A sheet of TaSe2 (-1.5% uniaxial strain along a shortest lattice vector) was studied in r2SCAN, where its electronic DOS in a window of about ±0.2 eV centered on the Fermi energy equals 0.755 states/eV per atom.
AlB2-type niobium diboride (P6/mmm) was studied in RPBE, where its electronic DOS in a window of about ±0.2 eV centered on the Fermi energy equals 0.343 states/eV per atom and its ⟨vF⟩ equals 8.134 10⁵ m/s.
Pb2CuO2Cl2 (I4/mmm) was studied in TPSS, where its electronic DOS in a window of about ±0.2 eV centered on the Fermi energy equals 0.144 states/eV per atom.
Within vdW-DF-C09, HfV2O6 (C222) (-2% biaxial strain in the (100) plane) is found to have an electronic DOS in a window of about ±0.2 eV centered on the Fermi energy of 0.261 states/eV per atom, a DOS spin polarization near EF of 94.13 % and a maximum atom-resolved spin moment of 0.916 μ_B.